PBEsol on HSE06 geometries run on hexagonal BN, O–O defect pair (O_N–O_N), at the measured lattice, charge +1, spin 1/2, about Cs symmetry finished: total spin-up minus spin-down population of the B atoms = 0.79 electrons, total spin-up minus spin-down population of the N atoms = 0.11 electrons, total spin-up minus spin-down population of the O atoms = 0.10 electrons